a-SiO2 (4.1 OH/nm²), bis(ethylcyclopentadienyl)ruthenium adsorbed on a full inhibitor layer of (dimethylamino)trimethylsilane (bound by SiMe3(NMe2) + H* → SiC3H9* + C2H7N; 2.8 per nm²), 1.45 nm² slab cell, gas phase at 10 Pa by transition-state theory on HSE06-D3(BJ)//r2SCAN+rVV10 (remark: not checked against measurements; one patch of a glass that a learned potential made; the slab has a lower form; with estimated vibrations) → log10 θ_eq of the intact molecule at 250 °C, neglecting reactions -8.5